According to HSE06@PBE, rock-salt MgS [Fm-3m] (+1.5% biaxial strain in the (001) plane) has a calculated energy gap of 3.68 eV.